First-principles data

At the PET-OMat-S (machine-learned potential) level, orthorhombic TaTi₃Mo₄ (space group Pmmm) shows a Voigt–Reuss–Hill shear modulus of 14.18 GPa, a Hill-averaged Young's modulus of 41.43 GPa, a ν_VRH of 0.461, a speed of sound (longitudinal, polycrystalline) of 4.647 km s⁻¹, a polycrystalline transverse sound velocity of 1.245 km s⁻¹ and a ΘD (elastic) of 167.6 K. According to GGA-PBEsol, trigonal Ga₅AlSb₅As (space group P3m1) has a Voigt–Reuss–Hill shear modulus of 31.18 GPa, a Hill-averaged Young's modulus of 78.35 GPa, a C11 of 99.99 GPa, a C12 of 36.92 GPa, a C13 of 23.73 GPa and a C33 of 114.2 GPa. At the rVV10 level, monoclinic ZnN₆ (space group P2₁/c) shows a softest optical mode frequency at q = 0 (negative if unstable) of 31.25 cm⁻¹. At the rVV10 level, trigonal ZrPt₃S₈ (space group P-3m1) (remark: without LO-TO splitting) shows a highest optical phonon frequency at Γ of 336 cm⁻¹. According to LDA, tetragonal RaAuSeF (space group P4/nmm) has a cell volume per atom of 21.7 Å³/atom. At the HSE06+D3(BJ) level, orthorhombic HRhS₂ (space group Pmn2₁) shows a theoretical direct band gap of 1.649 eV. According to PBEsol+SOC, tetragonal CaRu₂P₂ (space group I4/mmm) has a theoretical energy band gap of 0.00 eV. At the PBEsol+U level, orthorhombic Ca₂MnO₃ (space group Immm) shows a density of states within about 0.2 eV of the Fermi energy of 0.098 states/eV per atom, a spin polarization near the Fermi level of -3.39 % and a max. atomic spin moment ms of 3.640 μB. According to LDA, cubic SrHg (space group Pm-3m) has a density of states within about 0.2 eV of the Fermi energy of 0.612 states/eV per atom and a Fermi-surface average of vF of 6.435 10⁵ m/s. At the r²SCAN level, tetragonal B₂CS (space group I-42d) shows a softest optical mode frequency at q = 0 (negative if unstable) of 403.5 cm⁻¹, an average lattice thermal conductivity at room temperature of 134.4 W/m-K, a lattice thermal conductivity perpendicular to the c axis at room temperature of 127.0 W/m-K, a lattice thermal conductivity in the c direction at room temperature of 149.1 W/m-K and a mean phonon thermal conductivity κph at room temperature, excluding phonon-isotope scattering of 153.8 W/m-K. According to GGA-PBEsol, rhombohedral GaAl₄PSb₄ (space group R3m) ((0001)-plane biaxial strain: +3%, cell clamped out of plane) has an energy relative to the unstrained structure of 19.83 meV atom⁻¹ and a direction-averaged in-plane stress σip (positive for tension) of 3.641 GPa. According to r²SCAN, monoclinic TaW₂Ru (space group C2/m) has a ⟨dNN⟩ (Ru site, 8-fold coordination) of 2.737 Å.